Crystal & Space group & System & Theory & Remark & Result \\
\hline
Ti₂Rh₄SiGe & No. 65 & (001) plane strained biaxially by +1.5% & LDA & - & density of states N(E) averaged over approximately EF ± 0.2 eV 0.467 states/eV per atom \\
Ir2CuZn4 & Cmmm & on the lattice of Ir2AuZn4 & BLYP & - & density of states N(E) averaged over approximately EF ± 0.2 eV 0.264 states/eV per atom \\
Mo₅As₂P₃ & No. 187 & same cell size and shape as Ta₅As₂P₃ & r2SCAN+SOC & - & density of states N(E) averaged over approximately EF ± 0.2 eV 0.487 states/eV per atom \\
V₂Cr₃ & No. 139 & (110) plane strained biaxially by +1% & r2SCAN & - & density of states N(E) averaged over approximately EF ± 0.2 eV 0.653 states/eV per atom; ΔE vs. the undeformed cell 2.497 meV atom⁻¹; average of the two in-plane principal stresses (tension taken as positive) 3.179 GPa \\
Sn3Se4Te2 & P-3m1 & - & rVV10 & - & density of states N(E) averaged over approximately EF ± 0.2 eV 0.386 states/eV per atom; arithmetic mean of the Voigt and Reuss shear moduli 10.11 GPa; E_Hill 26.76 GPa; single-crystal elastic constant C11 63.02 GPa; single-crystal elastic constant C12 24.01 GPa; single-crystal elastic constant C13 22.33 GPa \\
TaSi & No. 141 & same cell size and shape as TaAl & mBEEF & - & density of states N(E) averaged over approximately EF ± 0.2 eV 0.694 states/eV per atom; average Fermi velocity 4.620 10⁵ m/s \\
Cs₂ZnF₅ & No. 123 & (001) plane strained biaxially by +2% & LDA & doubtful: the average over energy may be far from the value at the Fermi level itself, and can even change the other way & density of states N(E) averaged over approximately EF ± 0.2 eV 0.893 states/eV per atom \\
NbPdSi & I4mm & - & WC & - & density of states N(E) averaged over approximately EF ± 0.2 eV 0.581 states/eV per atom; average Fermi velocity 3.543 10⁵ m/s \\